Calculated properties

orthorhombic ordered Zr0.25Ti1.75N in Amm2, neutral Vac_Ti center (site 3 of 4), 24-site supercell, all Δμ = 0 relative to the elemental phases by LDA (remark: doubtful: it includes the strain energy of another functional's geometry) => formation energy E_f 4.41 eV
α-quartz silica in P3121, neutral Vac_O center, Si-rich environment, 27 atoms per supercell by PBE+D3 (remark: doubtful: it includes the strain energy of another functional's geometry) => formation energy E_f 1.18 eV
tetragonal ordered Hf0.25Ti0.75N in P4/mmm, neutral Vac_Hf center, 32-site supercell, all Δμ = 0 relative to the elemental phases by PBE (remark: doubtful: it includes the strain energy of another functional's geometry) => formation energy E_f 3.24 eV
tetragonal Al8CuCoRu2 in P4/mmm, neutral Cu_Al center, 24-site supercell, all Δμ = 0 relative to the elemental phases by r2SCAN => formation energy E_f 0.70 eV
CuAu-type In0.5Ga0.5P, neutral Vac_P center, 32-site supercell, all Δμ = 0 relative to the elemental phases by PBE+D3 (remark: doubtful: it includes the strain energy of another functional's geometry) => formation energy E_f 2.90 eV
hexagonal MoTiS4 in P-6m2, neutral Vac_S center (next to 3 Mo), 24-site supercell, all Δμ = 0 relative to the elemental phases by optB88-vdW => formation energy E_f 3.79 eV
tetragonal Li4NF in I41/a, neutral Vac_N center, 24-site supercell, all Δμ = 0 relative to the elemental phases by SevenNet-l3i5 (machine-learned potential) => formation energy E_f 3.65 eV
tetragonal ordered Ga0.5Al0.5N in P4/mmm, neutral Vac_N center (next to 4 Al and 2 Ga), +0.8% biaxial (001) strain, 32-atom supercell, elemental reference states by SevenNet-l3i5+D3(BJ) (machine-learned potential) => formation energy E_f 4.04 eV
trigonal Sc2GaN3 in P3m1, neutral Ga_Sc center (site 2 of 4), 36-site supercell, all Δμ = 0 relative to the elemental phases by PBE => formation energy E_f 2.72 eV
monoclinic silicon carbide (SiC) in C2/m, neutral Vac_Si center (3-fold site), Si-rich environment, 48 atoms per supercell by r2SCAN => formation energy E_f 3.14 eV
InGa4N5 in R3m, neutral In-on-Ga antisite (site 3 of 4), 30-atom cell, from the pure elements by LAK (remark: doubtful: it includes the strain energy of another functional's geometry) => formation energy E_f 1.20 eV
trigonal ordered In0.5Ga0.5As in P3m1, neutral Ga_In center, 36-site supercell, all Δμ = 0 relative to the elemental phases by PET-OMat-S+D3(BJ) (machine-learned potential) => formation energy E_f -0.32 eV
monoclinic ordered PbHf0.2Ti0.8O3 in Cm, neutral Vac_Pb center (site 4 of 5), 25-site supercell, all Δμ = 0 relative to the elemental phases by PET-OMat-S (machine-learned potential) (remark: doubtful: it relaxed to a cell whose proportions differ from the given one's by over 8%) => formation energy E_f 4.54 eV
PtPdTe2Se2 in Pm, neutral Pt vacancy, 24-atom cell, from the pure elements by r2SCAN (remark: doubtful: it includes the strain energy of another functional's geometry) => formation energy E_f 2.12 eV
orthorhombic MoW2NbSe8 in Pmm2, neutral Se_W center (site 2 of 2), 24-site supercell, all Δμ = 0 relative to the elemental phases by PBE (remark: doubtful: it includes the strain energy of another functional's geometry) => formation energy E_f 4.99 eV
cubic MnHgO3 in Pm-3m, neutral Hg_Mn center, 40-site supercell, all Δμ = 0 relative to the elemental phases by PBE (remark: doubtful) => formation energy E_f 8.04 eV
monoclinic iron(III) tantalate (FeTaO4) in P21/c, neutral Vac_Ta center, 36-site supercell, all Δμ = 0 relative to the elemental phases by WC (remark: doubtful: it includes the strain energy of another functional's geometry) => formation energy E_f 11.57 eV
monoclinic ordered Al0.5Ga0.5B2N3 in Pm, neutral Vac_N center (site 3 of 6), 24-site supercell, all Δμ = 0 relative to the elemental phases by LDA (remark: doubtful: it includes the strain energy of another functional's geometry) => formation energy E_f 2.79 eV
monoclinic ordered NbAs0.25P0.75 in C2, neutral Vac_As center, 32-site supercell, all Δμ = 0 relative to the elemental phases by PBE => formation energy E_f 3.55 eV
Pb3Si2C in I-4m2, neutral Pb-on-Si antisite, 30-atom cell, from the pure elements by r2SCAN => formation energy E_f 0.21 eV
tetragonal Mo2Ti2CN in I-4m2, neutral Vac_N center, 30-site supercell, all Δμ = 0 relative to the elemental phases by PBE (remark: doubtful: it includes the strain energy of another functional's geometry) => formation energy E_f 2.80 eV
LiNbO3-type lithium tantalate, neutral Vac_O center, 40-site supercell, all Δμ = 0 relative to the elemental phases by optB88-vdW (remark: doubtful: it includes the strain energy of another functional's geometry) => formation energy E_f 6.90 eV
rhombohedral ordered Sc0.5In0.25Ga0.25N in R-3m, neutral Vac_Sc center, 32-site supercell, all Δμ = 0 relative to the elemental phases by PBEsol => formation energy E_f 8.98 eV
rhombohedral Bi2MnSe2Te2 in R-3m, neutral Vac_Se center, 28-site supercell, all Δμ = 0 relative to the elemental phases by LDA (remark: doubtful: it includes the strain energy of another functional's geometry) => formation energy E_f 2.47 eV
trigonal SnSSe in P3m1, neutral Vac_Sn center (next to 3 S and 3 Se), 36-site supercell, all Δμ = 0 relative to the elemental phases by PBE+D3(BJ) => formation energy E_f 5.03 eV
hexagonal AlGa2N3 in P63mc, neutral Vac_N center (next to 4 Ga), 48-site supercell, all Δμ = 0 relative to the elemental phases by MACE-MPA-0 (machine-learned potential) => formation energy E_f 3.41 eV
tetragonal Ga3CuLa in I4mm, neutral Vac_La center, 25-site supercell, all Δμ = 0 relative to the elemental phases by r²SCAN+SOC (remark: doubtful: it includes the strain energy of another functional's geometry) => formation energy E_f 4.34 eV
Ga2AlAs2Sb in Imm2, neutral As vacancy (next to 4 Ga), 30-atom cell, from the pure elements by PBEsol (remark: doubtful: it includes the strain energy of another functional's geometry) => formation energy E_f 3.37 eV
purple plague (AuAl2) in Fm-3m, neutral Al_i center, Au-rich environment, 24 atoms per supercell by PBE+D3(BJ) (remark: doubtful: it includes the strain energy of another functional's geometry) => formation energy E_f 1.77 eV
tetragonal Al4CuRu in P4/mmm, neutral Vac_Al center, 24-site supercell, all Δμ = 0 relative to the elemental phases by AM05 (remark: doubtful: it includes the strain energy of another functional's geometry) => formation energy E_f 1.77 eV
rhombohedral ordered LiCl0.5I0.5 in R-3m, neutral Vac_I center, 28-site supercell, all Δμ = 0 relative to the elemental phases by MACE-MPA-0 (machine-learned potential) => formation energy E_f 2.13 eV
trigonal ordered Hf0.5Zr0.5S0.5Se1.5 in P3m1, neutral Vac_Hf center, 24-site supercell, all Δμ = 0 relative to the elemental phases by r2SCAN (remark: doubtful: it includes the strain energy of another functional's geometry) => formation energy E_f 7.73 eV